Computed values

DFT (r2SCAN) run on MgPd2In (Cmcm) finished: ρλ along the worst axis = 10.7 ×10⁻¹⁶ Ω m²
DFT (r2SCAN) run on CaCoZn2Ga (P4/mmm) finished: ρλ along the worst axis = 34.0 ×10⁻¹⁶ Ω m²
DFT (r2SCAN) run on Ca4MgIn (C2/m) finished: ρλ along the worst axis = 32.4 ×10⁻¹⁶ Ω m²
DFT (r2SCAN) run on La2ScSi2 (P4/mbm) finished: ρλ along the worst axis = 35.4 ×10⁻¹⁶ Ω m², spin polarisation of the current = 6 %